According to HSE06 + spin-orbit coupling, n-type carriers in CaTe2 in I4/mcm has a thermoelectric power (TEP) at 600 K with doping of 1e+18 per cubic centimetre of -607 μV K⁻¹, a thermoelectric power (TEP) at 600 K with doping of 1e+19 per cubic centimetre of -536 μV K⁻¹, a thermoelectric power (TEP) at 600 K with doping of 1e+20 per cubic centimetre of -342 μV K⁻¹ and a thermoelectric power (TEP) at 600 K with doping of 1e+21 per cubic centimetre of -164 μV K⁻¹.

According to HSE06 + spin-orbit coupling, n-type carriers in HgZnTe2 in P-4m2 has a thermoelectric power (TEP) at 600 K with doping of 1e+18 per cubic centimetre of -242 μV K⁻¹ and a thermoelectric power (TEP) at 600 K with doping of 1e+19 per cubic centimetre of -95 μV K⁻¹.

According to HSE06 + spin-orbit coupling, electrons in CdInSbS in R3m has a thermoelectric power (TEP) at 600 K with doping of 1e+18 per cubic centimetre of -17 μV K⁻¹, a thermoelectric power (TEP) at 600 K with doping of 1e+19 per cubic centimetre of -110 μV K⁻¹ and a thermoelectric power (TEP) at 600 K with doping of 1e+20 per cubic centimetre of -53 μV K⁻¹.

At the r2SCAN + spin-orbit coupling level, electrons in CuAu-ordered GaAlAs2 in P-4m2 shows a thermoelectric power (TEP) at 600 K with doping of 1e+18 per cubic centimetre of -452 μV K⁻¹, a thermoelectric power (TEP) at 600 K with doping of 1e+19 per cubic centimetre of -263 μV K⁻¹, a thermoelectric power (TEP) at 600 K with doping of 1e+20 per cubic centimetre of -126 μV K⁻¹ and a thermoelectric power (TEP) at 600 K with doping of 1e+21 per cubic centimetre of -72 μV K⁻¹.

According to r2SCAN + spin-orbit coupling, n-type carriers in GeSe2 (germanium(IV) selenide) in Fdd2 has a thermoelectric power (TEP) at 600 K with doping of 1e+18 per cubic centimetre of -654 μV K⁻¹, a thermoelectric power (TEP) at 600 K with doping of 1e+19 per cubic centimetre of -455 μV K⁻¹, a thermoelectric power (TEP) at 600 K with doping of 1e+20 per cubic centimetre of -256 μV K⁻¹ and a thermoelectric power (TEP) at 600 K with doping of 1e+21 per cubic centimetre of -71 μV K⁻¹.

At the r2SCAN + spin-orbit coupling level, n-type carriers in Zn4B6O12Se in I-43m shows a thermoelectric power (TEP) at 600 K with doping of 1e+18 per cubic centimetre of -489 μV K⁻¹, a thermoelectric power (TEP) at 600 K with doping of 1e+19 per cubic centimetre of -294 μV K⁻¹ and a thermoelectric power (TEP) at 600 K with doping of 1e+20 per cubic centimetre of -122 μV K⁻¹.

According to r2SCAN + spin-orbit coupling, n-type carriers in Ag2CdSnTe4 in I-42m (remark: The undoped crystal's own electrons and holes change the coefficient by 10 μV/K or more up to 10¹⁸ per cm³ at 300 K, up to 10¹⁹ at 600 K and up to 10¹⁹ at 900 K, and the second set's often at heavier doping and lower temperature too. Those values hang on the gap, and on giving electrons and holes the same relaxation time. r2SCAN usually makes a gap too narrow. HSE06 gives these bands a gap of 0.38 eV) has a thermoelectric power (TEP) at 600 K with doping of 1e+18 per cubic centimetre of -105 μV K⁻¹, a thermoelectric power (TEP) at 600 K with doping of 1e+19 per cubic centimetre of -167 μV K⁻¹ and a thermoelectric power (TEP) at 600 K with doping of 1e+20 per cubic centimetre of -112 μV K⁻¹.

At the HSE06 + spin-orbit coupling level, n-type carriers in HfNb(PO4)3 in R3c shows a thermoelectric power (TEP) at 600 K with doping of 1e+18 per cubic centimetre of -754 μV K⁻¹, a thermoelectric power (TEP) at 600 K with doping of 1e+19 per cubic centimetre of -556 μV K⁻¹, a thermoelectric power (TEP) at 600 K with doping of 1e+20 per cubic centimetre of -357 μV K⁻¹ and a thermoelectric power (TEP) at 600 K with doping of 1e+21 per cubic centimetre of -153 μV K⁻¹.